Computed values

Ge (space group Fd-3m), Zr on Ge's site at the extrinsic stacking fault on (111), charge 0 / PBEsol on rescaled r2SCAN geometries (VASP) (remark: not checked against measurements; a lower structure may be missing) / E_seg at the site nearest the fault plane, negative for binding: -0.492 eV
substitutional I at the Nb site 1.2 Å below the Si-terminated NbSi2(10-12) surface, structural relaxation displaces iodine from the site / BEEF-vdW on rescaled rev-vdW-DF2 geometries (remark: the same calculation in rev-vdW-DF2 missed its lab check on pure metals; a host atom moved far off its site; reference state: a host atom moved far off its site) / seg. energy (ref. like site at depth 4.1 Å, negative favors this site): -5.14 eV
W (space group Im-3m), Mg_W at the (112) CTB / r2SCAN (remark: not checked against measurements; the reference site may not be converged) / E_seg at the site nearest the fault plane, negative for binding: 0.054 eV / ΔE_seg (most favorable site near the fault, negative = segregation favored): -0.166 eV
NiAl (space group Pm-3m), Ta_Ni at the (110) APB, 1/2[1-11] translation, with the structure then moved off ideal parallel to the fault plane / PBEsol on r2SCAN geometries (remark: not checked against measurements) / E_seg at the site nearest the fault plane, negative for binding: -0.677 eV
W in place of one Ni atom 0.7 Å below the Ni-terminated δ-Ni2Si(100) surface, axes b < a < c / rev-vdW-DF2 (remark: this method missed its lab check on pure metals) / seg. energy (ref. like site at depth 3.8 Å, negative favors this site): 0.42 eV
AlN (space group F-43m), Cd_Al at the (111) intrinsic stacking fault, net charge -1 e / PBEsol on rescaled r2SCAN geometries (VASP) (remark: not checked against measurements; uncertain by about 0.02 eV from the potential step across the fault) / dopant segregation energy at the site closest to the fault plane, taken from the side of the polar fault with the lower dopant energy, negative values meaning segregation is favored: 0.475 eV / minimum segregation energy over sites near the planar fault, for the side of the polar fault on which the defect has the lower energy, negative if bound to the fault: -0.022 eV
Cu (space group Fm-3m), Zn_Cu at the unstable stacking fault along the 1/6[11-2] slip path on (111) / r2SCAN (remark: not checked against measurements) / E_seg at the site nearest the fault plane, negative for binding: -0.029 eV / Δγ per 1% of sites (dilute random solution estimate): -1.4 mJ/m²
AlAs (space group F-43m), Sc_Al at the (111) intrinsic stacking fault, net charge 0 e / HSE06 on r2SCAN geometries (remark: not checked against measurements) / E_seg at the site nearest the fault plane, negative for binding: -0.077 eV